First-principles data

Within r2SCAN+SOC, RuSn$_3$Pb$_5$ (space group Amm2) is found to have a N(E) within ~0.4 eV of E$_F$ of 0.545 states/eV per atom.

A neutral Ni-on-Al antisite (next to 9 Al and 3 Ni) in NiCuAl2 (space group Cm) (36-atom cell, from the pure elements) was studied in SOGGA (remark: doubtful: it includes the strain energy of another functional's geometry), where its ΔE$_f$ equals -0.35 eV.

the (100) Sc$_2$Pd$_2$Ge surface (space group C2/c) (8.5 Å film) was studied in PET-OMat-S (machine-learned potential), where its surface energy σ equals 1.35 J m⁻².

the (100) Mg$_5$LaY$_2$ surface (space group I4/mmm) (5.3 Å film) was studied in DFT-HSE06, where its N(E) within ~0.2 eV of E$_F$ equals 0.748 states/eV per atom.

Within DFT-r2SCAN, the neutral O self-interstitial (O$_{i}$) in MgSc$_2$GeO$_6$ (space group R3) (40-atom cell, from the pure elements) is found to have a ΔE$_f$ of 1.90 eV.

Within rVV10, a two-dimensional crystal of VSnSSe$_3$ (space group Pm) (2 layers) (remark: doubtful: the cells may differ in a second way, such as a distortion that only some of them made, so their differences needn't come from the stated change) is found to have a largest local spin magnetic moment μ$_{spin}$ of 0.911 μB.

Within DFT-r2SCAN, Hg replacing Ga (HgGa) (site 1 of 2) in Ag$_2$Ga$_3$Al$_6$ (space group R$\bar{3}$m) (1 in 12) is found to have a substitution energy of 0.55 eV.

Within MEAM (force field), Ti$_6$Co$_7$ (space group R$\bar{3}$m) is found to have an elastic constant C$_{44}$ of 66.44 GPa, a ν$_{VRH}$ of 0.289, a polycrystalline longitudinal elastic wave velocity v$_l$ of 6.408 km s⁻¹, a polycrystalline transverse sound velocity of 3.490 km s⁻¹ and a Debye temperature from elastic constants of 494.5 K.

Cu$_3$BiS$_4$ (space group Pmn2$_1$) was studied in DFT-r2SCAN, where its N(E) within ~0.4 eV of E$_F$ equals 0.645 states/eV per atom.

Al replacing Mg (AlMg) in SrMg$_2$Rh$_2$ (space group I4/mmm) (1 in 10) was studied in r2SCAN+rVV10, where its N(E) within ~0.4 eV of E$_F$ equals 0.377 states/eV per atom.

Within DFT-HSE06, the (100) Zr$_2$AgAl$_2$ surface (space group P4/mbm) (6.6 Å film) (remark: doubtful: it includes the strain energy of another functional's geometry) is found to have a surface energy σ of 1.95 J m⁻².

Se substituting for P in Sc6P2S3O (space group P-1) (1 in 6) was studied in DFT-PBEsol, where its N(E) within ~0.4 eV of E$_F$ equals 0.410 states/eV per atom.

Pb replacing Na (PbNa) (next to 4 As, 5 Na and 3 Tl) in Na$_2$TlAs (space group P2$_1$/m) (1 in 24) was studied in AM05, where its calculated maximum gap around the Fermi energy equals 0.272 eV and its calculated highest occupied to lowest unoccupied eigenvalue gap equals 0.000 eV.

Within DFT-r2SCAN, Cu replacing W (CuW) in ReO3-type WO$_3$ (25% Cu) is found to have a cell parameter a of 3.782 Å, an average distance from the dopant site to its 6 nearest neighbors of 1.917 Å and a ΔV$_{atom}$/V$_{atom}$ of -1.119 %.

A neutral Ti monovacancy (VTi) in Ta$_2$TiC$_3$ (space group P$\bar{3}$m1) (48-atom cell, from the pure elements) was studied in DFT-HSE06 (remark: doubtful: it includes the strain energy of another functional's geometry), where its ΔE$_f$ equals 7.79 eV.

the (110) Ti$_3$RuPd$_4$ surface (space group P4/mmm) (11.2 Å film) was studied in BEEF-vdW, where its WF equals 4.56 eV.

the (11$\bar{2}$0) K$_2$AgCoH$_6$ surface (space group P$\bar{3}$m1) (11.2 Å film) was studied in optB88-vdW (remark: doubtful: it includes the strain energy of another functional's geometry), where its surface energy σ equals 0.47 J m⁻².

Within DFT-PBEsol, the (100) surface of YMn2PN (space group Cmcm) (3.6 Å film) is found to have a near-E$_F$ spin polarization of -30.41 % and a largest local spin magnetic moment μ$_{spin}$ of 1.541 μB.

Within DFT-HSE06, Se substituting for Te (next to 3 Cd and 1 Zn) in Cd4ZnTe5 (space group I-4) (1 in 15) is found to have a calculated maximum gap around the Fermi energy of 1.572 eV and a calculated highest occupied to lowest unoccupied eigenvalue gap of 1.572 eV. Measurements on Cd0.8Zn0.2Te (alloy, F-43m) find an optical gap of 1.57 eV (300 K, transmission cut-on energy, optical transmission).

Rh replacing Si (RhSi) in alpha-FeSi$_2$ (1 in 16) was studied in DFT-HSE06 (remark: doubtful: it includes the strain energy of another functional's geometry), where its substitution energy equals 0.11 eV.

Ca$_2$LaYAl$_4$Si$_4$ (space group C2/m) was studied in DFT (LDA), where its calculated E$_g$ equals 0.00 eV.

Within DFT (LDA), Bi replacing Mo (BiMo) in gamma-MoC (1 in 18) is found to have a N(E) within ~0.4 eV of E$_F$ of 0.280 states/eV per atom.

the (100) Au$_4$Ag$_5$ surface (space group I4/mmm) (8.6 Å film) was studied in mBEEF, where its N(E) within ~0.2 eV of E$_F$ equals 0.291 states/eV per atom.

Cs2Rb2Na4SeS3 (space group I4mm) was studied in DFT-r2SCAN, where its mean atomic volume equals 29.9 Å^3/atom.

ZrNi$_2$Ge$_3$ (space group I4/mmm) was studied in SOGGA, where its N(E) within ~0.4 eV of E$_F$ equals 0.416 states/eV per atom.

Within DFT-HSE06, the (010) ordered In$_{0.25}$Al$_{0.75}$As$_{0.75}$Sb$_{0.25}$ surface (space group Cm) (8.3 Å film) is found to have a calculated E$_g$ of 1.69 eV.

A (001)-oriented film of ScGaAl (about 8 Å thick (on the ordered crystal's own axes)) was studied in DFT-r2SCAN, where its WF equals 3.29 eV.

Within DFT-r2SCAN, Sc replacing Ta (ScTa) in TaW$_3$ (space group P4/mmm) (1 in 8) is found to have a substitution energy of 1.42 eV.

A neutral S vacancy (next to 3 Al and 1 Ga) in a sheet of GaAlS3 (20-atom cell) was studied in DFT (LDA) (remark: doubtful), where its electron affinity χ equals 3.99 eV.

A neutral interstitial Ne atom (Ne$_{i}$) in TiTaAlC (space group P$\bar{6}$m2) (32-atom cell) was studied in DFT-r2SCAN, where its largest atomic shift in the host crystal equals 0.301 Å.

Within r2SCAN+D3(BJ)-ATM, Ti$_3$Ge (space group Cmcm) is found to have a mean atomic volume of 15.8 Å^3/atom.

Within DFT-PBEsol, a (11$\bar{2}$0)-oriented film of GdCuO$_2$ (about 7 Å thick (on the ordered crystal's own axes)) is found to have a cell parameter a of 5.995 Å, a lattice parameter b of 6.218 Å, a mean nearest-neighbor separation of 1.886 Å and a thickness t measured between outermost atomic centres of 5.190 Å.